Simulation summary

Q: What does PBEsol+SOC give for orthorhombic Co₄AlInGaGe (space group Pmm2, orthorhombic)?
A: The net moment is 0.22 μB per atom.

Task: estimate the HSE06 result for awaruite (Ni₃Fe) (+2.4% (001) biaxial strain).
Answer: net moment 1.51 μB per atom
In the lab, unstrained Ni3Fe (Cu3Au type, Pm-3m) shows a saturation moment per atom of 1.2 μB (0 K, ordered state).

Q: What does r2SCAN give for monoclinic sodium europium bismuth sulfide Na₃Eu₂BiS₆ (space group C2/m, monoclinic)?
A: The net moment is 1.00 μB per atom.

Q: What does r2SCAN+rVV10 give for γ′-trinickel aluminide (+3.6% (110) biaxial strain)?
A: The net moment is 0.22 μB per atom.
Experimentally, unstrained Ni3Al (Pm-3m) has a saturation moment per atom of 0.0563 μB (magnetization measurement).

Task: estimate the PBEsol result for tetragonal intermetallic Eu₃CaMg₂ (space group P4/mmm, tetragonal).
Answer: net moment 3.68 μB per atom

Q: What does HSE06 give for monoclinic HfVSi₂O₇ (space group C2, monoclinic) (1.5 GPa)?
A: The net moment is 0.27 μB per atom.

Task: estimate the vdW-DF result for rhombohedral intermetallic W₃Fe (space group R-3m, rhombohedral).
Answer: net moment 0.00 μB per atom

Task: estimate the r2SCAN+D3(BJ) result for rhombohedral LaBiRuAlO₆ (space group R3, rhombohedral).
Answer: net moment 0.10 μB per atom

Task: estimate the PBEsol+SOC result for ilmenite-type MnNiO3 (space group R-3).
Answer: net moment 0.20 μB per atom
In the lab, MnNiO3 (R-3) shows a saturation moment per atom of 0.088 μB (298 K, room temperature, not ground state).

Task: estimate the HSE06 result for monoclinic RbCrTeS (space group Cm, monoclinic).
Answer: net moment 0.75 μB per atom

Task: estimate the rVV10 result for trigonal TiReS₃Se (space group P3m1, trigonal).
Answer: net moment 0.11 μB per atom

Task: estimate the PBEsol result for cubic intermetallic NbMnRuIr (space group F-43m, cubic).
Answer: net moment 1.18 μB per atom

Task: estimate the MN15-L result for monoclinic intermetallic Fe₅Ga (space group C2/m, monoclinic) (ε_[010] = +2.4%, uniaxial).
Answer: net moment 2.26 μB per atom

Task: estimate the WC result for cubic intermetallic MnAu₂Ga (space group Fm-3m, cubic) (ε_[110] = +1.2%, uniaxial).
Answer: net moment 0.99 μB per atom

Task: estimate the HSE06 result for orthorhombic intermetallic LaPrPt₁₀ (space group Immm, orthorhombic).
Answer: net moment 0.17 μB per atom

Q: What does PBEsol give for rhombohedral yttrium orthoferrite (space group R-3c, rhombohedral) (keeping the LaFeO₃ lattice)?
A: The net moment is 0.63 μB per atom.

Task: estimate the optB88-vdW result for orthorhombic intermetallic ZrVCu (space group Imma, orthorhombic) (keeping the ZrVIr lattice).
Answer: net moment 0.15 μB per atom

Task: estimate the HSE06 result for rhombohedral gold chromium sulfide AuCrS₂ (space group R-3m, rhombohedral) (+2% biaxial (10-10) strain at constant perpendicular cell length).
Answer: net moment 0.00 μB per atom

Q: What does LDA (VWN) give for trigonal NbReS₃Se (space group P3m1, trigonal)?
A: The net moment is 0.02 μB per atom.

Task: estimate the HSE06 result for cubic intermetallic GdFe₂ (space group Fd-3m, cubic) (remark: not the ground state).
Answer: net moment 3.74 μB per atom
In experiments on it, the saturation moment per atom is 1.2 μB (C15 Laves (MgCu2 type)).

Task: estimate the HSE06 result for trigonal ruthenium cobalt lead oxide RuCoPbO₆ (space group P312, trigonal) (2 GPa).
Answer: net moment 0.33 μB per atom

Q: What does LDA give for Hf2VS2Se4 (space group P3m1) (on the lattice of Hf2ZrS2Se4)?
A: The net moment is 0.12 μB per atom.

Task: estimate the r2SCAN result for monoclinic intermetallic Ag₃PdNi (space group P2/m, monoclinic) (4 GPa).
Answer: net moment 0.13 μB per atom

Task: estimate the rVV10 result for NiNbTe (space group P3m1) (on the lattice of NiSbTe).
Answer: net moment 0.31 μB per atom

Q: What does LDA give for cubic intermetallic HfMnCuRh (space group F-43m, cubic) (keeping the HfMnIrRh lattice)?
A: The net moment is 0.95 μB per atom.

Task: estimate the LDA (VWN) result for RuNiPt2 (space group Fm-3m).
Answer: net moment 0.40 μB per atom

Q: What does HISS give for hexagonal iron germanide (space group P6/mmm, hexagonal)?
A: The net moment is 1.35 μB per atom.
As measured, FeGe (B20, P213) has a saturation moment per atom of 0.5 μB (bulk, field-saturated helimagnet).

Q: What does SCAN give for monoclinic copper metaborate (space group C2/c, monoclinic) (remark: not the ground state)?
A: The net moment is 0.14 μB per atom.

Q: What does r2SCAN give for cubic intermetallic TaNbMoNi (space group F-43m, cubic) (keeping the TaNbMoRh lattice)?
A: The net moment is 0.26 μB per atom.

Q: What does HSE06 give for cubic nickel germanate (space group Fd-3m, cubic) (12 GPa)?
A: The net moment is 0.57 μB per atom.

Task: estimate the PBEsol+SOC result for triclinic copper niobium vanadium oxide CuNbVO₆ (space group P1, triclinic).
Answer: net moment 0.11 μB per atom

Task: estimate the LDA+SOC result for cubic intermetallic PdMn₇ (space group Fm-3m, cubic).
Answer: net moment 2.57 μB per atom